Computed values

Compound & Symmetry & Case & Functional & Remark & E$_{vac}$ − E$_{CBM}$ (semilocal DFT) [eV] & Semilocal ionisation potential IP = E$_{vac}$ − E$_{V}$ [eV] \\
\hline
Ni$_{6}$Mo$_{2}$Sb$_{2}$O$_{17}$ & R32 & (0001) face & r2SCAN+U+rVV10 & - & 5.86 & 8.79 \\
La4Nd2O9 & C2/m & (31-1) surface & DFT (r2SCAN) & about 0.9 eV more on a face of like energy; 4f levels left out & 1.04 & 5.25 \\
Li$_{6}$Ba$_{8}$Mg$_{2}$NF$_{23}$ & Immm & (110) face & DFT (r2SCAN) & about 1.3 eV more on a face of like energy & -0.04 & 2.94 \\
Zn$_{3}$Ga$_{8}$O$_{3}$N$_{8}$HF & Pmn2$_{1}$ & (010) face & r2SCAN+rVV10 & the crystal distorts in a learned potential & 5.27 & 6.78 \\
NaBiTiO$_{4}$ & Pca2$_{1}$ & (010) face & r2SCAN+rVV10 & - & 2.19 & 5.20 \\
ordered ZnTe$_{0.75}$Se$_{0.25}$ & P$\bar{4}$3m & (110) face & r2SCAN+rVV10 & - & 3.89 & 5.47 \\
RaTe & Pm$\bar{3}$m & (110) face & r2SCAN+rVV10 & about 0.4 eV less on a face of like energy & 2.49 & 4.02 \\
NaTlF4 & P4/mmm & (101) surface & r2SCAN+rVV10 & - & 6.49 & 9.18 \\
Y2MgGeO6 & R3 & (10-10) surface & DFT (r2SCAN) & a learned potential puts a cut that couldn't be used 0.13 J/m² lower & 0.47 & 5.99 \\
Rb$_{2}$K$_{4}$Mg$_{3}$Si$_{3}$Te$_{6}$Se$_{6}$ & C2 & (010) face & r2SCAN+rVV10 & from the mean of two faces 0.7 eV apart; about 0.4 eV less on a face of like energy & 2.46 & 4.74 \\
FeGa3 & P42/mnm & (111) surface & r2SCAN+rVV10 & - & 4.15 & 4.73 \\
Cd$_{3}$Te$_{2}$Se & Cc & (010) face & r2SCAN+rVV10 & - & 4.59 & 5.64 \\
ordered CdTe$_{0.5}$Se$_{0.5}$ & P$\bar{4}$m2 & (112) face & r2SCAN+rVV10 & - & 4.65 & 5.63 \\
DyLuCu$_{2}$O$_{4}$ & P$\bar{3}$m1 & (10$\bar{1}$0) face & r2SCAN+rVV10 & 4f levels left out & 2.38 & 5.14 \\
Zn4BeS5 & I-4m2 & (1110) surface & r2SCAN+rVV10 & - & 3.21 & 6.31 \\
ordered BaZr$_{0.125}$Ti$_{0.875}$O$_{3}$ & I4mm & (100) face & DFT (r2SCAN) & - & 2.58 & 4.83 \\